When an isolated Rb⁰–Bi⁰ atom pair (lowest electronic state found, relative to the separate atoms) is calculated with scalar-relativistic r²SCAN (remark: not checked against measurements; lacks spin-orbit coupling, which matters here), the two-body interaction energy at 1.1 Å separation is 191.9 eV, the two-body interaction energy at 1.2 Å separation is 130.4 eV, the two-body interaction energy at 1.3 Å separation is 90.01 eV, the two-body interaction energy at 1.4 Å separation is 62.71 eV, the two-body interaction energy at 1.5 Å separation is 43.91 eV and the two-body interaction energy at 1.6 Å separation is 30.82 eV.
We ran DFT-HSE06 on a V_O filled by two H in amorphous In-Ga-Zn-O, In:Ga:Zn = 5:1:6 (mean over sites, Fermi level at the conduction band minimum, against ½O2 and ½H2) (remark: a learned potential made the glass; not checked against measurements) and found that its E_f (q = +2) is 1.74 eV.
We ran r²SCAN+rVV10//rev-vdW-DF2 on Zn(C2H5)2* dissociation into Zn(C2H5)* and C2H5* on Mo(110) (remark: this method puts whole depositions too far uphill) and found that its reaction energy for separately adsorbed reactants and products is -0.85 eV.
We ran DFT-r2SCAN on Cl on O's site in amorphous Ga2O3 (charge -1, as a chloride ion, with two electrons trapped near it, with Cl bonded to Ga at 2.20 Å, Ga at 2.38 Å, Ga at 2.50 Å, Ga at 2.52 Å) (remark: a learned potential made the glass) and found that its highest local vibrational mode frequency of the defect (harmonic, frozen host) is 373 1/cm and its net charge on that Cl (Bader partitioning) is -0.64 e.
We ran PBEsol ΔSCF on r²SCAN+rVV10 geometries on an F atom (bonded to Al of the surface) of adsorbed atomic F on pristine aluminum (111) substrate (coverage 0.91 per nm²) (remark: not checked against measurements) and found that its chemical shift of the fluorine 1s binding energy relative to fluorine bonded to hydrogen in HF vapour, corrected by adding the work function of the adsorbate-free surface is -6.27 eV.
When a 5-layer stack of MoS2 in AbA BcB CaC BcB CbC stacking (sites lettered from the bottom, anions in capitals) is calculated with rev-vdW-DF2 with spin-orbit coupling (remark: not checked against measurements), the valence band maximum at the Γ point with respect to the top-surface vacuum level is -5.499 eV, the proportion of the valence-band-edge state localised in layer 1 from the bottom is 4 %, the proportion of the valence-band-edge state localised in layer 2 from the bottom is 25 %, the proportion of the valence-band-edge state localised in layer 3 from the bottom is 45 %, the proportion of the valence-band-edge state localised in layer 4 from the bottom is 23 % and the proportion of the valence-band-edge state localised in layer 5 from the bottom is 4 %.
We ran CCSD(T)//ωB97X-D3(BJ) on dissociative ionization of gas-phase SiH3(SH) by electron impact to give SiH2(SH)⁺ + H + 2e⁻ (remark: not checked against measurements) and found that its thermodynamic energy threshold E_thr at 0 K is 11.11 eV.
We ran r²SCAN+rVV10 on (Y, Ta) co-doped monoclinic HfO2 (P21/c) with 6.25% Y and 6.25% Ta on the cation sites (clamped to the polar phase's (001) plane at -2% biaxial strain, in its own lowest orientation, one quasi-random Hf28Y2Ta2O64 cell) and found that its effective coordination number around Y is 6.7, its mean Y bond length is 2.222 Å, its effective coordination number around Hf is 6.6, its mean Hf bond length is 2.108 Å, its effective coordination number around Ta is 6.5 and its mean Ta bond length is 2.027 Å.
When an In atom (bonded to 5 O; to 6 O without the defect; 3.54 Å from the defect) at an O vacancy (charge +2; the missing O was bonded to 2 In, 1 Ga and 1 Zn; nearest metals Zn at 2.1 Å, In at 2.5 Å, In at 2.5 Å, Ga at 2.7 Å and In at 3.5 Å) in amorphous indium gallium zinc oxide with an atomic ratio of In:Ga:Zn = 3:1:1 is calculated with DFT-r2SCAN (remark: such values missed their lab check, which had only other elements; a learned potential made the glass; includes a lasting rearrangement of the glass), the indium-115 quadrupolar coupling C_Q is -169 MHz and the quadrupolar asymmetry is 0.36.
When the nearest metal to an H on metal at an O vacancy holding two H (charge 0) in amorphous indium gallium zinc oxide with an atomic ratio of In:Ga:Zn = 10:1:1 is calculated with HSE06 on r²SCAN geometries (remark: such values missed their lab check, which had only other elements; a learned potential made the glass), the ¹¹⁵In NMR quadrupolar coupling magnitude abs(C_Q), averaged over 7 In sites is 199 MHz, the lowest absolute value of C_Q(¹¹⁵In) across 7 sites occupied by indium is 82 MHz, the unsigned quadrupolar coupling C_Q of the ¹¹⁵In nucleus, greatest value among 7 sites where the species is In is 323 MHz and the standard deviation (1σ) of the magnitude of the ¹¹⁵In quadrupolar coupling constant C_Q over 7 In sites is 88 MHz.
When hydroxylated rutile SnO2(110), with 4.7 terminal OH and 4.7 bridging OH per nm², after replacing 2.3 OH per nm² by F (1.29 nm² cell) is calculated with r²SCAN+rVV10 (remark: sensitive to the slab's thickness), the mean QTAIM (Bader) atomic charge of added F bonded to 1 Sn is -0.75 e and the average F–Sn distance for added F with 1 bonded Sn neighbours is 1.965 Å.
When the etch step (*N)2(*NH)Si(SH) + HF(g) → (*N)2(*NH)SiF + H2S(g) (HF replacing SH) on β-Si3N4(0001) with a mixed termination of 6.0 NH2 nm⁻² and 6.0 NH nm⁻² (1.50 nm² cell) is calculated with HSE06-D3(BJ)//r²SCAN+rVV10 (remark: r2SCAN+rVV10 missed its lab check on barriers), the activation energy E_a with respect to the adsorbed reactant state is 1.96 eV, the energy of the transition state with respect to the infinitely separated reactants is 1.52 eV and the backward activation energy E_a,b (adsorbed products as reference) is 2.55 eV.
We ran r²SCAN+rVV10//rev-vdW-DF2 on the surface reaction C6H6(ads) + O(ads) → cyclo[CCHCHCHCHCH](ads) + OH(ads) on Rh(211) (remark: not checked against measurements; the slab's lower magnetic state isn't used) and found that its reaction energy for separately adsorbed reactants and products is -0.08 eV.
We ran harmonic transition-state theory on rev-vdW-DF2 on C–C bond scission (C2* → 2 C*) on the Al–Ni-terminated (110) surface of NiAl (remark: this method missed its lab check on barriers; a much lower path may exist) and found that its log10 k_f(200 °C) in s⁻¹ is -7.2, its log10 k_f(300 °C) in s⁻¹ is -3.7, its log10 k_f(400 °C) in s⁻¹ is -1.2 and its log10 of the site-normalized backward rate constant in s⁻¹ at unit coverages, 300 °C is -1.1.
When gaseous Hf(NEt2)4 (name: tetrakis(diethylamido)hafnium) is calculated with binary-encounter-Bethe (BEB) theory on Hartree-Fock orbitals with an ωB97M-V threshold (remark: not checked against measurements; Hartree-Fock's electronic state may differ from DFT's), the total EI cross section (8 eV) is 0.185 Å², the total EI cross section (10 eV) is 1.02 Å², the total EI cross section (12 eV) is 2.40 Å², the total EI cross section (15 eV) is 6.64 Å², the total EI cross section (20 eV) is 18.4 Å² and the total EI cross section (30 eV) is 36.4 Å².
When Zn on C's site in 4H-SiC (P63mc) (4H polytype, hexagonal (h) C site, charge +1, 3 unpaired electrons, no free-carrier scattering, 1e20 defects/cm³, 300 K, relaxation-time approximation) is calculated with PBEsol (partly with r²SCAN force constants) + T-matrix and Boltzmann transport (remark: the same calculation in r2SCAN missed its lab check on dopants that give free carriers; the defect's scattering is probably a little low; leaves out scattering by the defect's spin or reorientation; from a small supercell, whose images affect the defect strongly), the phonon frequency f_50 at 50% of the accumulated κ_ph is 2.6 THz and the phonon mean free path at 50% cumulative thermal conductivity is 1200 nm.
We ran B2GP-PLYP-D3(BJ)//ωB97X-D3(BJ) on the gas-phase ion-pair formation e⁻ + GaMe(hfac) → Ga(hfac)⁻ + CH3⁺ + e⁻ (hfac: hexafluoroacetylacetonato) (remark: not checked against measurements) and found that its thermodynamic energy threshold E_thr at 0 K is 9.36 eV.
We ran r²SCAN + Landauer transport on the asymmetric 44.4° grain boundary (1 -11 5)/(-1 -1 1) (Σ21) in CsCl-type RhAl (remark: this method missed its lab check on pure metals' clean boundaries; may not be converged) and found that its specific resistance is 3.55 fΩ m², its R̄ (incident from (1 -11 5) grain) is 61.3 %, its R̄ (incident from (-1 -1 1) grain) is 59.3 % and its specific Landauer conductance (per unit area) is 0.1698 ×10¹⁵ S/m².
When SiH3SiH2 adsorbed on the Co/Si-terminated CoSi(100) surface is calculated with rev-vdW-DF2, the d(Si_ads–Co_surf), shortest is 2.29 Å, the shortest bond from adsorbate Si to surface Si is 2.76 Å, the d(H_ads–Co_surf), shortest is 1.54 Å, the longest silicon-hydrogen bond length in the adsorbate is 1.79 Å and the Si–Si bond distance in the adsorbate is 2.42 Å.
When Pca2₁ Hf0.5Zr0.5O2 with 6.25% Gd on cation sites and 3.12% F on anion sites (stress-free, one quasi-random Hf15Zr15Gd2O62F2 cell, uniform polarization reversal with oxygen crossing the cation planes, through Pbcm) is calculated with r²SCAN+rVV10, the average anion displacement during polarization switching, measured against the cations is 0.704 Å and the average dynamical charge per anion along the switching path is -1.96 e.
We ran DFT-PBEsol on the band of the scissor of NH2 bonded to Si (the lower in wavenumber of 2 such; 4 modes per cell) on NH2-functionalized (101) face of α-cristobalite SiO2 (4.9 groups/nm²) (1.6 nm² cell) (remark: not checked against measurements; one of several forms of this termination; rough, from few k-points) and found that its infrared band strength per cell, summed over the two in-plane axes is 31 km/mol.
We ran r²SCAN+rVV10 on monoclinic (P21/c) ZrO2 with Er on 6.25% of the cation sites and compensating vacancies on 1.56% of the O sites (clamped to the polar phase's (111) plane at +2% biaxial strain, in its own lowest orientation, one quasi-random Zr30Er2O63 cell) and found that its mass density ρ is 6.172 g/cm3 and its effective polar vibrational mode frequency is 337 1/cm.
When (2,4-dimethylpentadienyl)(ethylcyclopentadienyl)ruthenium adsorbed on bare β-Mo2N(001) (coverage 0.69 per nm², intact) is calculated with r²SCAN+rVV10 (remark: partly dissociated, with a bond stretched by over 18%; the surface is metastable, as it has a lower form), the largest change in C-C bond length on adsorption is 0.057 Å.
When the reaction O-H* + MoO2Cl2 → O-MoO2Cl* + HCl at a full inhibitor layer of phenol (bound by phenol + OH* → C6H5O* + H2O; 3.6 per nm²) on amorphous Al2O3 with 7.2 OH per nm² (1.11 nm² cell, gas at 10 Pa) is calculated with transition-state theory on optB88-vdW//r²SCAN+rVV10 (remark: not checked against measurements; an unconfirmed saddle; one patch of a glass that a learned potential made; the separated products may be too high; the slab has a lower form; with estimated vibrations), the log₁₀ of the net reaction rate per surface site (s⁻¹) at 250 °C, side reactions ignored is -3.7, the log₁₀ of the net reaction rate per surface site (s⁻¹) at 400 °C, side reactions ignored is -3.1 and the log₁₀ of the net reaction rate per surface site (s⁻¹) at 550 °C, side reactions ignored is -2.7.